EuAg5In (space group Pnma) by r2SCAN -> In quadrupolar coupling constant CQ (absolute value) 99.2 MHz, highest ν_NQR(In) 16.2 MHz
scheelite-type SrCrO₄ by r2SCAN shifted to the HSE06 gap -> refractive index extrapolated to infinite wavelength 2.08, ion-clamped dielectric constant 4.31, n(589 nm) 2.16, static electronic birefringence 0.044, optical birefringence at 589 nm 0.046, Abbe number (νd) 17 [expt.: SrCrO4 (P21/c): refractive index = 2.01]
CaRuSn₂ (space group Cmcm) by r2SCAN -> first-neighbor distance r(Ru–Sn) 2.73 Å, first-neighbor distance r(Ca–Ru) 3.02 Å
Fe₂CoZn (space group P4/mmm) by r2SCAN -> Bader volume averaged over Fe sites 11.6 Å^3, Bader volume averaged over Co sites 12.2 Å^3, Bader volume averaged over Zn sites 11.9 Å^3
Sr3Rh7Si2 (space group R-3m) by r2SCAN -> Sr 4d projected DOS at the Fermi level (states/eV per Sr atom) 0.23, Rh 4d projected DOS at the Fermi level (states/eV per Rh atom) 0.74, Si 3p projected DOS at the Fermi level (states/eV per Si atom) 0.22
NaMoO(PO₄) (space group C2/c) by r2SCAN+U -> c-axis electron effective mass 0.21 mₑ
Pd₆GeSb (space group P4/mmm) by r2SCAN -> 5s orbital population per Sb atom (occupied states) 1.6, EF-referenced center of mass of the occupied Sb 5s partial DOS -10.15 eV, 5p orbital population per Sb atom (occupied states) 3.0, EF-referenced center of mass of the occupied Sb 5p partial DOS -5.19 eV
SrLa2Mn2O7 (space group I4/mmm) by r2SCAN+U -> 5d orbital population per La atom (occupied states) 1.2, EF-referenced center of mass of the occupied La 5d partial DOS -4.58 eV, 4f orbital population per La atom (occupied states) 0.2, EF-referenced center of mass of the occupied La 4f partial DOS -3.75 eV, 3d orbital population per Mn atom (occupied states) 4.9, EF-referenced center of mass of the occupied Mn 3d partial DOS -4.60 eV
Ca3MgIn (space group Cmcm) by r2SCAN -> bare intraband plasma frequency ħω_p 3.28 eV, smallest principal Drude plasma energy ħω_p 3.19 eV, lowest plasmon energy 9.89 eV, −ε1/ε2 at 633 nm 0.82, solar absorptance αs (opaque) 34 %, visible light transmittance of a 10 nm film 46 %
Ra₃Hf₂O₇ (space group I4/mmm) by r2SCAN -> valence-band separation Ev1 − Ev2 0.00 eV
YSc3Rh2 (space group Pmc21) by r2SCAN -> ε′(633 nm) 0.00, imaginary permittivity ε″ at 633 nm 17
ordered RaTe₀.₅S₀.₅ (space group R3̄m) by r2SCAN+rVV10 -> average Bader charge of Ra 1.47 e, average Bader charge of Te -1.43 e, average Bader charge of S -1.51 e